{"compound": "monoclinic FeSc₂Si₂", "space_group": "C2/m", "method": "PBEsol", "shear modulus [GPa]": 80, "Young's modulus [GPa]": 199}
{"compound": "trigonal LaSiBr", "space_group": "P-3m1", "method": "r²SCAN+D4", "shear modulus [GPa]": 12, "Young's modulus [GPa]": 33}
{"compound": "monoclinic MgAsS₃", "space_group": "C2/m", "method": "r²SCAN+rVV10", "shear modulus [GPa]": 20, "Young's modulus [GPa]": 49}
{"compound": "monoclinic In₂Ag₂TeS₃", "space_group": "C2", "method": "r²SCAN+rVV10", "shear modulus [GPa]": 13, "Young's modulus [GPa]": 37}
{"compound": "cubic Al₁₆Rh₇Hf₆", "space_group": "Fm-3m", "method": "PBEsol", "shear modulus [GPa]": 74, "Young's modulus [GPa]": 192}
{"compound": "orthorhombic TiP₂ (titanium diphosphide)", "space_group": "Pnma", "method": "r²SCAN+rVV10", "shear modulus [GPa]": 99, "Young's modulus [GPa]": 241}
{"compound": "rhombohedral ordered CdSe₀.₈S₀.₂", "space_group": "R3m", "method": "r²SCAN+rVV10", "shear modulus [GPa]": 15, "Young's modulus [GPa]": 41}
{"compound": "tetragonal Be₄Pd₅Ta", "space_group": "P4/mmm", "method": "r²SCAN", "shear modulus [GPa]": 85, "Young's modulus [GPa]": 222}
{"compound": "CrC", "space_group": "Fm-3m", "method": "PBEsol", "shear modulus [GPa]": 145, "Young's modulus [GPa]": 375}
{"compound": "trigonal K₂Ge₂Si₂O₇", "space_group": "P-3m1", "method": "r²SCAN", "shear modulus [GPa]": 39, "Young's modulus [GPa]": 98}
{"compound": "Y6AgS4", "space_group": "Cmcm", "method": "r²SCAN", "shear modulus [GPa]": 44, "Young's modulus [GPa]": 112}
{"compound": "trigonal Sc₆O", "space_group": "P-31m", "method": "r²SCAN", "shear modulus [GPa]": 45, "Young's modulus [GPa]": 112}
{"compound": "Sc4ZrV23Ge24", "space_group": "C2", "method": "r²SCAN", "shear modulus [GPa]": 102, "Young's modulus [GPa]": 247}
{"compound": "tetragonal Ir₂Ni", "space_group": "I4/mmm", "method": "r²SCAN", "shear modulus [GPa]": 175, "Young's modulus [GPa]": 443}
{"compound": "Mg3N2", "space_group": "P-3m1", "method": "r²SCAN", "shear modulus [GPa]": 49, "Young's modulus [GPa]": 130}
{"compound": "rhombohedral Ta₂Cr₂O₁₁", "space_group": "R-3m", "method": "r²SCAN+rVV10", "shear modulus [GPa]": 39, "Young's modulus [GPa]": 93}